Simulation summary

## Pd(111) on CdF2(111) (fluorite structure)
r²SCAN+rVV10 with HSE06 band edges results
n-SBH: 1.11 eV

## Cmce CoGe2(111) on Pmc21 ScAlN2(100) [wurtzite (11-20)]
r²SCAN+rVV10 with HSE06 band edges results
remark: this method failed a lab check: a barrier's change between two metals on one substrate
n-SBH: 1.85 eV
p-SBH: 2.35 eV